Computed values

When Bi₃SbSeTe₅ (Pm) (+0.5% biaxial strain parallel to (001)) is calculated with r2SCAN+D3(BJ), the energy difference ΔE with respect to the unstrained lattice is 0.356 meV atom⁻¹ and the mean in-plane stress (negative in compression) is 0.351 GPa. When Cu2CdGeTe4 (I-4) (-1.5% biaxial strain in the (001) plane) is calculated with GGA-PBEsol, the energy difference ΔE with respect to the unstrained lattice is 2.647 meV atom⁻¹ and the mean in-plane stress (negative in compression) is -0.924 GPa. We ran PET-OMat-S (machine-learned potential) on AgNi₂IO₆ (R3) (+2% biaxial strain parallel to (0001)) (remark: not the ground state) and found that its energy difference ΔE with respect to the unstrained lattice is 6.948 meV atom⁻¹ and its mean in-plane stress (negative in compression) is 4.565 GPa. We ran GGA-PBEsol on Sc₂ZnSb₄ (P-4m2) (+1.6% biaxial strain in (001), no Poisson relaxation) (remark: doubtful) and found that its energy difference ΔE with respect to the unstrained lattice is 6.101 meV atom⁻¹. When Sn3Ge3Se5Te (P4mm) (+1.6% biaxial strain in the (001) plane) is calculated with AM05, the energy difference ΔE with respect to the unstrained lattice is 5.727 meV atom⁻¹ and the mean in-plane stress (negative in compression) is 2.215 GPa. We ran PET-OMat-S (machine-learned potential) on Ba₂FeTaO₆ (P4/mmm) (-1.6% biaxial strain parallel to (001)) (remark: not the ground state) and found that its energy difference ΔE with respect to the unstrained lattice is 7.084 meV atom⁻¹ and its mean in-plane stress (negative in compression) is -5.263 GPa. When TaHf₇N₄ (P3m1) (+1.6% biaxial strain in (0001), no Poisson relaxation) is calculated with PET-OMat-S (machine-learned potential), the energy difference ΔE with respect to the unstrained lattice is 9.763 meV atom⁻¹ and the mean in-plane stress (negative in compression) is 6.173 GPa. When Hf2SnS4Se2 (P3m1) (+1.5% biaxial strain in the (0001) plane) is calculated with r2SCAN+rVV10, the energy difference ΔE with respect to the unstrained lattice is 5.152 meV atom⁻¹ and the mean in-plane stress (negative in compression) is 2.354 GPa.